DFT results

r²SCAN+rVV10 on rev-vdW-DF2 geometries gives an ordered monolayer of the phosphonic acid C12H27O3P (R-PO(OH)2 → RPO3H* + ½ H2, R = dodecyl) on bare Cu(100) (remark: not checked against measurements; a small difference, which magnifies errors; at one density or more, a proton has passed between the heads, so the equation gives their average form) a reaction energy per added molecule (on going from 4.51 to 5.26 per nm², negative if favourable) of -2.7 eV.